- CuSnO₂ (No. 99), isolated sheet, 1 layer: DFT (LDA) (remark: doubtful) cleavage energy 0.21 J/m²
- WMoS₃Se (No. 8), isolated sheet, 1 layer: r2SCAN+D3(BJ) cleavage energy 0.45 J/m²
- MgP₂TiS₆ (No. 5), isolated sheet, 1 layer: PBE+D3(BJ) (remark: not the ground state) cleavage energy 0.34 J/m²
- Bi₂Te₃ (No. 166), isolated sheet, 3 layers: PET-MAD-S 1.6+D3(BJ) (machine-learned potential) cleavage energy 0.33 J/m²
- 24H-CdI₂ (No. 156), isolated sheet, 2 layers: CHGNet 0.3.0+D3(BJ) (machine-learned potential) cleavage energy 0.22 J/m²
- Hf₂ZrS₆ (No. 162), isolated sheet, 4 layers: PBE+D3(BJ) cleavage energy 0.43 J/m²
- WMoSe3Te (Pmn21), sheet, 1 layer: PBE+D3(BJ) cleavage energy 0.58 J/m²
- GeSe₂ (No. 164), isolated sheet, 3 layers: PBE+D3(BJ) cleavage energy 0.39 J/m²
- GeSb₂SeTe₃ (No. 160), isolated sheet, 2 layers: vdW-DF-cx cleavage energy 0.53 J/m²
- ordered In₀.₅Ga₀.₅S (No. 164), isolated sheet, 2 layers: PBE+D3(BJ) cleavage energy 0.29 J/m²
- Sb2S3 (Pnma), sheet, 2 layers: PBE+D3(BJ) cleavage energy 0.58 J/m²
- 4H-GaSe, isolated sheet, 1 layer: PBE+D3(BJ) cleavage energy 0.30 J/m²